crystal  symmetry  system  method  remark  result
the reaction AlCl3* → AlCl2* + Cl* on Al/Sc-terminated Al3Sc(111) precovered with 2.5 acac per nm²  -  2.03 nm² cell, acac: acetylacetonate  harmonic transition-state theory on r2SCAN+rVV10//rev-vdW-DF2  the same calculation in rev-vdW-DF2 missed its lab check on clean surfaces' barriers; the layer rearranges into a higher form than its reference, and a lower one may exist; the barrier may be too high, as the path starts above the reactants' lowest state; may be too fast, as any rise to the separated fragments isn't counted  log10 of the forward rate constant in s⁻¹ at 200 °C 3.8; log10 of the forward rate constant in s⁻¹ at 300 °C 5.3; log10 of the forward rate constant in s⁻¹ at 400 °C 6.3
alpha-GaN  -  missing N atom adjacent to P incorporated on the N sublattice, charge +3, Cs symmetry, local vibrational mode: the 2nd highest of 3, in a phonon gap  r²SCAN  -  kinetic energy distribution (KED) fraction for the P atom in the defect 0.73; squared amplitude of the normalised mass-weighted eigenvector on a Ga atom 2.25 Å from the defect P, larger of 2 such values 0.12; fraction of the mode's kinetic energy on a Ga atom 2.25 Å from the defect's P atom (smaller fraction of 2 such atoms) 0.11; polar angle θ of the displacement relative to c (defect P) 88 deg
amorphous oxide with a metal composition of In:Ga:Zn = 2:3:1  -  O atom (neighbours Ga at 1.83 Å (which has 4 O), Ga at 1.91 Å (5 O), Zn at 1.91 Å (4 O); 1.79 Å from the defect) at an O vacancy (charge +2; the missing O was bonded to 1 In, 1 Ga and 1 Zn; nearest metals Zn at 1.7 Å, Ga at 1.9 Å, In at 2.3 Å, Ga at 3.5 Å and Ga at 3.8 Å)  LAK ΔSCF on r2SCAN geometries  not checked against measurements; a learned potential made the glass; without the cell's charged background, about 0.2 eV higher per unit of positive charge  oxygen 1s core-level binding energy minus its mean value in the film without defects 0.52 eV
fluorinated α-Al2O3(0001), with 10.2 F per nm²  -  ligand transfer F* + Al(CH3)3 → CH3* + AlF(CH3)2, which hands CH3 to a top Al atom (originally bonded to 2 O and 2 F; already with 2 CH3 in place of as many F), 1.37 nm² cell  RPBE//r2SCAN+rVV10  not checked against measurements; the starting surface has a lower form  binding energy of the reactant on the surface before reaction (negative if bound) 0.01 eV; reaction energy from the separated reactants to the adsorbed products, before desorption 2.00 eV
indium zinc oxide (amorphous, 1 In per 3 Zn)  -  Zn atom (bonded to 4 O; 3.05 Å from the defect) at interstitial H (charge +1; as a hydroxyl; nearest metals Zn at 2.4 Å, Zn at 2.4 Å, Zn at 2.6 Å, Zn at 2.6 Å and In at 2.6 Å)  r²SCAN  such values missed their lab check; a learned potential made the glass; the sign means little, as η is near 1  C_Q(⁶⁷Zn) 12.3 MHz; electric-field-gradient (EFG) asymmetry η 0.95
the first intermediate in the aqueous cleavage of the Si-O bond of SiF3-OSiH3 (a cluster model of SiO2) by H3PO4  -  2 further explicit waters, etchant at 1 mol/L, associative path; at this point: adduct  ωB97M-V/SMD//B3LYP-D4  -  WBI of the Si–O bond to the leaving group 0.70; intrinsic atomic orbital (IAO) charge on the Si center 2.02 e; IAO partial charge of the leaving oxygen atom -1.03 e
zincblende SiGe  -  Pd incorporated on the Si sublattice, an ordered alloy, charge +1, spin 1/2, about C3v symmetry, nucleus: Ge with 3 Si at 2.39 to 2.42 Å and 1 Pd at 2.45 Å, 4.06 Å from the atom with the most spin, mean of 3 alike  r2SCAN on HSE06 geometries  sensitive to the k-mesh; rough, as it's sensitive to the k-mesh; the isotropic part lacks core polarization  ⁷³Ge isotropic HF parameter a -4.78 MHz; ⁷³Ge anisotropic hf coupling A$_{aniso}$ (A∥ = A$_{iso}$ + 2A_aniso) -1.63 MHz
an extra Na atom in amorphous Ti35Al15N50  -  relaxed from the largest voids, mean over sites  PBEsol on r2SCAN geometries  not checked against measurements; a learned potential made the glass; the glass settled further at some sites  solution energy relative to bulk Na 0.37 eV
N5 Ta4  I4/m  Rh interstitial  PBEsol on r2SCAN geometries  not checked against measurements  solution energy of Rh relative to bulk Rh 2.95 eV
atomic H overlayer on W(110)  -  10.5 H atoms per nm²  BEEF-vdW on rescaled rev-vdW-DF2 geometries  the same calculation in rev-vdW-DF2 missed its lab check on pure metals  mean E$_{ads}$ per H vs. ½ H$_{2}$(g), negative = exothermic -0.58 eV
OH-terminated amorphous SiO$_{2}$ (4.1 OH nm⁻²)  -  band of the bend of OH bonded to Si (mixed with the Si-O stretch of OH bonded to Si; the lower in wavenumber of 2 such; one mode per cell) at the reacting site before the step O-H* + O-Hf(C5H5)(NMe2)2* → (O)2Hf(C5H5)(NMe2)* + HNMe2 (earlier: HfCp(NMe2)3 binds at O-H and loses NMe2 as HNMe2), A$_{cell}$ = 1.5 nm²  r2SCAN+rVV10  one small patch, and a learned potential made the glass  weight of the assigned motion in the band 62 %
intermediate of the gas-phase oxidative addition Ru(Me-amd)2(CO) + CH4 → RuH(Me-amd)2(CH3)(CO)  -  singlet, with both the old and the new bonds; Me-amd: N,N'-dimethylacetamidinate  r2SCAN-D4//ωB97X-D3(BJ)  not checked against measurements  298 K enthalpy referenced to the isolated reactants -7.2 kJ/mol
reaction Ru(cymene)(chd)* + O* → Ru(chd)* + cyclo[C(CH(CH3)2)CHCHC(CH3)(O)CHCH]* on Ru(10-11)  -  chd: 1,3-cyclohexadiene, cymene: p-cymene  harmonic transition-state theory on optB88-vdW//rev-vdW-DF2  the same calculation in rev-vdW-DF2 missed its lab check on barriers; an adsorbate's ring lies on the surface, and has nearly left its metal; the path may rise further; only an estimate, as no saddle converged  log10 k$_{b}$ (s⁻¹ per site, unit coverages) at 300 °C -19.7
reaction Si2H6* → 2 SiH3* on Si-terminated PtSi(011) (axes b < a < c) precovered with 15.8 Si per nm²  -  lateral cell area: 1.58 nm²  r2SCAN+rVV10//rev-vdW-DF2  the same calculation in rev-vdW-DF2 missed its lab check on clean surfaces' barriers; the search may have missed a lower arrangement of the layer  forward barrier E$_{a}$,fwd, referenced to the adsorbed reactant 1.17 eV; transition-state energy relative to the gas-phase reactant 0.76 eV; transition-state destabilization relative to the clean surface, both energies referenced to the gas (positive = less stable) 0.65 eV
vacancy-compensated Pr-doped ZrO$_{2}$ (monoclinic, P21/c) with 18.8% Pr on cation sites and 4.69% vacancies on O sites  -  unstressed, disorder represented by a single Zr$_{26}$Pr$_{6}$O$_{61}$ quasirandom cell  LDA  -  mean static k value at fixed strain 20.4; lowest principal low-frequency permittivity at constant strain, electronic plus ionic 18.0; intermediate principal component of the static permittivity tensor (clamped) 20.7; highest principal static k value at fixed strain 22.6
AlN(10$\bar{1}$0) with coadsorbed OH (one on each surface Al) and H (one on each surface N)  -  etch step *Al + *NH2 + HCl(g) → *Al-Cl + NH3(g) (HCl turning NH2 into NH3; once the site has reacted with 1 HCl), 0.93 nm² slab model  HSE06-D3(BJ)//r2SCAN+rVV10  the path doesn't form the gaseous product; the surface is metastable, as it has a lower form  calculated HOMO–LUMO gap of the thin slab at the transition state, including surface states 5.56 eV
polar orthorhombic HfO$_{2}$  Pca2$_{1}$  Zr incorporated on the Hf sublattice adjacent to Sc incorporated on the Hf sublattice, charge 0, spin 1/2, about C1 symmetry, nucleus: Hf with 7 O at 2.02 to 2.25 Å, 2.25 Å from the atom with the most spin  PBEsol on HSE06 geometries  the electron may be partly the host's own; the isotropic part lacks core polarization  isotropic hyperfine coupling constant of ¹⁷⁷Hf -11.7 MHz; ¹⁷⁷Hf anisotropic hyperfine parameter b (A∥ = a + 2b) -0.39 MHz
Si3N4 on Si(001)  -  Si atom (bonded to 1 N at 1.62 Å and 2 Si at 2.39 to 2.46 Å; 3.0 Å from the defect's centre; 0.5 Å into the Si from the interface) at a Si vacancy (charge 0; 2.5 Å into the Si from the interface) in a stack  HSE06  one small model of the interface; atoms move off their sites  IAO partial charge on Si in the ground state 0.62 e
diamond cubic Si  -  substitutional Zn adjacent to substitutional S, charge +1, spin 1/2, about Cs symmetry, nucleus: Si with 4 Si at 2.35 to 2.37 Å, 2.36 Å from the atom with the most spin, mean of 2 alike  HSE06  probably depends on the cell's size  local spin population from Voronoi analysis 0.040 electrons; atomic s spin population ρ$_{s}$ (PAW sphere) 0.001 electrons; spin-up minus spin-down p occupation in the atom's PAW sphere 0.015 electrons; d-projected spin magnetization within the atom's PAW sphere 0.003 electrons
aqueous-phase scission of the yttrium–oxygen bond in Y(OH)F(H$_{2}$O)-OY(OH)$_{2}$(H$_{2}$O) (a molecular model for Y$_{2}$O$_{3}$) by HF  -  3 additional explicit waters, etchant concentration 1 mol/L, via initial coordination of the entering group to the metal  PBE0-D3(BJ)/SMD//B3LYP-D4  this method missed its lab check; the change with temperature is unreliable; the metal has fewer neighbors than in many solids, so may react far more easily than its film; the metal may hold too few waters; ωB97M-V's barriers on metals are below measured ones; forms with a further bridge, which can be much lower, were left out  base-10 logarithm of the per-bond Eyring rate in s⁻¹ at 80 °C and an etchant concentration of 1 mol L⁻¹ 9.2
short-circuited RuO$_{2}$(100)/ZrO$_{2}$(001)/RuO$_{2}$(100) capacitor with O-terminated electrodes and monoclinic P21/c ZrO$_{2}$  -  8 cation planes thick, clamped to the polar phase's lattice, twofold axis a along the polar phase's long axis, rutile RuO2 strained to fit the film, abrupt single-domain model  PBEsol on r2SCAN+rVV10 geometries  not checked against measurements; an electrode reconstructed  strength of the electric field in the film perpendicular to its plane 0.0 MV/cm
4H-SiC(0001), with one H on each top Si atom, after replacing 1.0 H per nm² by Cl  -  removal of one surface atom as SiCl(g), 0.98 nm² cell  rev-vdW-DF2//r2SCAN+rVV10  not checked against measurements; an upper bound; on the hexagonally stacked one of this polytype's two terraces  removal energy at the easiest site found, with any ligands taken from the surface 9.25 eV
polar Pca2₁ phase of ZrO$_{2}$ with 6.25 cat.% Er and compensating vacancies on 1.56% of O sites  -  (111) thin film, in-plane biaxial strain -2%, one Zr$_{30}$Er$_{2}$O$_{63}$ quasirandom supercell, homogeneous ferroelectric switching with the path passing through the tetragonal polymorph  r²SCAN  the same calculation in r2SCAN+rVV10 missed its lab check; real films switch at far lower fields  intrinsic E$_{c}$ from the steepest slope of the path (forward) 6.9 MV/cm; homogeneous-switching coercive field from the path's steepest slope, backward 5.1 MV/cm
Hf1 O4 Si1  I4$_{1}$/amd  Au incorporated on the Si sublattice  r2SCAN with HSE06 band edges  -  zero-phonon transition energy for hole capture by the q = -2 defect 3.63 eV; d$_{FC}$ (hole capture, initial charge state -2) 0.94 eV; mean phonon energy E$_{ph}$ for capture of a hole by the -2 charge state 64 meV; classical energy barrier for hole capture by multiphonon emission at charge -2 1.94 eV; PL FWHM (300 K, hole capture, initial charge -2) 0.63 eV
bixbyite In$_{2}$O$_{3}$  Ia$\bar{3}$  Ru incorporated on the In sublattice, In site type: 6 × O at mean 2.18 Å, spin polarization 2 μB at q = +1 and 1 μB at q = 0  HISS  the carrier changes its orbital on the way; a real capture probably passes through an excited state; the host also self-traps holes; such barriers missed their lab check, and real ones can be far lower  Marcus barrier for hole capture in charge state 0 1.09 eV
monoclinic ZrO$_{2}$  -  Ga incorporated on the Zr sublattice adjacent to Cl incorporated on the O sublattice, lowest-energy configuration for each charge state  DD-r2SCAN  not checked against measurements  Ω$_{rel}$ at q = 0 6.4 Å3; slope of the defect formation energy versus biaxial strain in the (001) plane (tensile positive) for charge state 0 -29 meV/%; strain coefficient of the formation energy for uniaxial stress along [100], tension positive, charge state q = 0 -29 meV/%
NaCl-type GaN with Cr substituting 8.33% of the cations  -  unstressed, disorder represented by a single Ga$_{44}$Cr$_{4}$N$_{48}$ quasirandom cell  HSE06 on r2SCAN+rVV10 geometries  the same calculation in r2SCAN+rVV10 missed its lab check; an electronic state is unsure  energy relative to the wurtzite phase 739.0 meV per formula unit
bare β-Si3N4(0001)  -  surface N atom (bonded to 2 Si, and to Si of the adsorbate; 0.3 Å below the adsorbate-free surface's top heavy atom) beside reacted SiH3(NMe2) (split into C2H8NSi (on N and Si) and H (on Si)), coverage 0.67 per nm²  PBEsol ΔSCF on r2SCAN+rVV10 geometries  its lab check passed, but had no case like this; the surface is metastable, as it has a lower form; other products may be lower  N 1s core ionization energy (relative to the vacuum level of the surface with no adsorbate, calibrated using one experimental peak) 403.58 eV; N 1s chemical shift referenced to the substrate's own N 1s line 0.76 eV
zinc blende ZnS(110), unpassivated  -  etch step *ZnCl + HCl(g) → *ZnCl-Cl + H (on 1 S) (HCl splitting its H-Cl bond; once the site has reacted with 1 HCl), A = 1.22 nm² per surface cell  rev-vdW-DF2//r2SCAN+rVV10  not checked against measurements; a barrierless path may exist; a higher saddle may lie on the way; the saddle covers only a later part of the step; the saddle covers only part of the step  reverse barrier 0.06 eV
(Y, V)-codoped t-ZrO$_{2}$ (P42/nmc) with dopants on 9.38% and 9.38% of cation sites, respectively  -  unstressed, disorder represented by a single Zr$_{26}$Y$_{3}$V$_{3}$O$_{64}$ quasirandom cell  r²SCAN  the same calculation in r2SCAN+rVV10 missed its lab check; the polar phase is strongly distorted  E − E_Pca2_1 -39.9 meV per formula unit
interstitial O near the interface of amorphous Al2O3 on amorphous SiO2  -  2.0 Å into the amorphous Al2O3 from interface 1, bonded to 1 Al + 1 O at charge +1, bonded to 3 Al at charge -2, Fermi level at the VBM of amorphous Al2O3, against O2 molecules  r²SCAN  one site in one model; includes a wider rearrangement of the stack; not converged with the cell's size; its depth differs with its charge; not checked against measurements  E$_{f}$ (q = -1) 0.88 eV; E$_{f}$ (q = -2) 1.65 eV
CuAu-I ordered InGaAs2  P-4m2  Pd on Ga's site, net spin 0 μB at charge +1 and 1 μB at charge 0  DD-r2SCAN  such barriers missed their lab check, and real ones can be far lower  Marcus barrier height for electron trapping at the defect with charge +1 1.31 eV; classical hole trapping barrier from configuration-coordinate potential energy curves, defect charge 0 before capture 0.02 eV; Marcus barrier for hole capture in charge state 0 0.02 eV